Simulation summary

| Formula | Symmetry | System | Theory | Result |
|---|---|---|---|---|
| CaSr3S4 | No. 123 | (100) plane strained biaxially by +3% | r2SCAN+D3(BJ)-ATM | low-frequency dielectric constant 12.4 |
| In4P3As | No. 166 | - | MACE-MPA-0 (machine-learned potential) | ΔEf -0.01 eV/atom |
| Zr2TaNbGe2 | No. 71 | (001) plane strained biaxially by -1.5% | HSE06 hybrid DFT | frequency of the lowest Γ-point optical mode (negative values denote imaginary frequencies) 125.3 1/cm |
| YPdP | No. 216 | - | r2SCAN meta-GGA | ΔEf -1.17 eV/atom |
| alpha-PbO2-type GeO2 | Pbcn | +1.8% shear strain between [001] and [010] | HSE06 hybrid DFT | mean nearest-neighbor separation 1.861 Å; shortest bond length from Ge to its first coordination sphere 1.855 Å; maximum distance from Ge to its first-shell neighbors 1.947 Å |
| NbCuRhAl | No. 99 | - | r2SCAN meta-GGA | ab-plane ρ × λ 8.530 10⁻¹⁶ Ω m²; ρ0 × λ (∥ c) 17.76 10⁻¹⁶ Ω m² |
| LiSn2I5 | No. 5 | [100] axis strained uniaxially by +1% | HSE12s+SOC | calculated band gap 1.55 eV |
| Ba3SrZnAu | No. 25 | - | r2SCAN+D4+SOC | density of states N(E) averaged over approximately EF ± 0.4 eV 1.116 states/eV per atom |